Simulation summary

Ca2CdSb2 (Pnma), at 300 K / r2SCAN+rVV10 / frequency at 50% cumulative lattice thermal conductivity for 100 nm grains 41 cm⁻¹ / frequency at 90% cumulative lattice thermal conductivity for 100 nm grains 183 cm⁻¹